- monoclinic AuRhF6 [C2/m], gold-197 Mössbauer spectra: r²SCAN+rVV10 quadrupole splitting (Au) 4.40 mm/s, field gradient Vzz (Au) 37.1 ×10²¹ V/m², field gradient's asymmetry (Au) 0.87
- orthorhombic Ag6AuSn [Pmm2], gold-197 Mössbauer spectra: r2SCAN quadrupole splitting (Au) 0.40 mm/s, field gradient Vzz (Au) 3.74 ×10²¹ V/m², field gradient's asymmetry (Au) 0.33
- monoclinic Ag6AuZn2 [C2/m], gold-197 Mössbauer spectra: r2SCAN quadrupole splitting (Au) -0.84 mm/s, field gradient Vzz (Au) -7.88 ×10²¹ V/m², field gradient's asymmetry (Au) 0.24
- rhombohedral Y4Ru2Au [R-3m], gold-197 Mössbauer spectra: r2SCAN quadrupole splitting (Au) 0.09 mm/s, field gradient Vzz (Au) 0.85 ×10²¹ V/m², field gradient's asymmetry (Au) 0.00
- monoclinic Sr3AuZn3 [C2/m], gold-197 Mössbauer spectra: r2SCAN quadrupole splitting (Au) 2.54 mm/s, field gradient Vzz (Au) 23.8 ×10²¹ V/m², field gradient's asymmetry (Au) 0.15
- monoclinic Ba6IrAg2Au [P21/c], iridium-193 Mössbauer spectra: r2SCAN quadrupole splitting (Ir) 0.28 mm/s, field gradient Vzz (Ir) 1.65 ×10²¹ V/m², field gradient's asymmetry (Ir) 0.80
- tetragonal ScAuGa2 [P4/mmm], gold-197 Mössbauer spectra: r2SCAN quadrupole splitting (Au) 0.39 mm/s, field gradient Vzz (Au) 3.66 ×10²¹ V/m², field gradient's asymmetry (Au) 0.00
- cubic Pb2Ir2O7 [Fd-3m], iridium-193 Mössbauer spectra: r2SCAN quadrupole splitting (Ir) -0.38 mm/s, field gradient Vzz (Ir) -2.47 ×10²¹ V/m², field gradient's asymmetry (Ir) 0.00
- tetragonal FeRhIrPd [P4mm], iridium-193 Mössbauer spectra: r2SCAN quadrupole splitting (Ir) 0.36 mm/s, field gradient Vzz (Ir) 2.30 ×10²¹ V/m², field gradient's asymmetry (Ir) 0.00
- CaRuIrGa2 [P4/nmm], 193Ir Mössbauer spectrum: r2SCAN quadrupole splitting (Ir) -2.24 mm/s, field gradient Vzz (Ir) -14.5 ×10²¹ V/m², field gradient's asymmetry (Ir) 0.00
- monoclinic SrAu2Ga5 [C2/m], gold-197 Mössbauer spectra: r2SCAN quadrupole splitting (Au) 1.16 mm/s, field gradient Vzz (Au) 10.9 ×10²¹ V/m², field gradient's asymmetry (Au) 0.26
- tetragonal Rh4IrPt4 [I4/mmm], iridium-193 Mössbauer spectra: r2SCAN quadrupole splitting (Ir) 0.12 mm/s, field gradient Vzz (Ir) 0.75 ×10²¹ V/m², field gradient's asymmetry (Ir) 0.00
- tetragonal ZrNbAu [P4/nmm], gold-197 Mössbauer spectra: r2SCAN quadrupole splitting (Au) -1.76 mm/s, field gradient Vzz (Au) -16.6 ×10²¹ V/m², field gradient's asymmetry (Au) 0.00
- monoclinic Ba4IrAuBr2 [P2/m], gold-197 Mössbauer spectra: r²SCAN+rVV10 quadrupole splitting (Au) 1.60 mm/s, field gradient Vzz (Au) 13.0 ×10²¹ V/m², field gradient's asymmetry (Au) 0.99
- tetragonal Ba2Pd3AuBi4 [P-4m2], gold-197 Mössbauer spectra: r²SCAN+rVV10 quadrupole splitting (Au) -0.06 mm/s
- monoclinic La2IrPd [P21/m], iridium-193 Mössbauer spectra: r2SCAN quadrupole splitting (Ir) -2.43 mm/s, field gradient Vzz (Ir) -14.5 ×10²¹ V/m², field gradient's asymmetry (Ir) 0.72
- orthorhombic TiCoIrPt [Pmmm], iridium-193 Mössbauer spectra: r2SCAN quadrupole splitting (Ir) 2.20 mm/s, field gradient Vzz (Ir) 13.9 ×10²¹ V/m², field gradient's asymmetry (Ir) 0.38
- V3IrPt2 [Imma], 193Ir Mössbauer spectrum: r2SCAN quadrupole splitting (Ir) -0.23 mm/s, field gradient Vzz (Ir) -1.40 ×10²¹ V/m², field gradient's asymmetry (Ir) 0.57
- orthorhombic Sr3AgAu2 [Cmmm], gold-197 Mössbauer spectra: r2SCAN quadrupole splitting (Au) -0.19 mm/s, field gradient Vzz (Au) -1.74 ×10²¹ V/m², field gradient's asymmetry (Au) 0.17
- Y4MgAg2Au [R-3m], 197Au Mössbauer spectrum: r2SCAN quadrupole splitting (Au) 1.01 mm/s, field gradient Vzz (Au) 9.51 ×10²¹ V/m², field gradient's asymmetry (Au) 0.00
- hexagonal Ti3Rh2IrGa3 [P-62m], iridium-193 Mössbauer spectra: r2SCAN quadrupole splitting (Ir) 5.19 mm/s, field gradient Vzz (Ir) 33.7 ×10²¹ V/m², field gradient's asymmetry (Ir) 0.00
- TiTaAu [P4/nmm], 197Au Mössbauer spectrum: r2SCAN quadrupole splitting (Au) -1.93 mm/s, field gradient Vzz (Au) -18.1 ×10²¹ V/m², field gradient's asymmetry (Au) 0.00
- monoclinic Sr2RhAu [P21/m], gold-197 Mössbauer spectra: r2SCAN quadrupole splitting (Au) 2.61 mm/s, field gradient Vzz (Au) 22.5 ×10²¹ V/m², field gradient's asymmetry (Au) 0.77
- hexagonal Tm5Ir3 [P63/mcm], iridium-193 Mössbauer spectra: r2SCAN quadrupole splitting (Ir) -1.81 mm/s, field gradient Vzz (Ir) -10.7 ×10²¹ V/m², field gradient's asymmetry (Ir) 0.78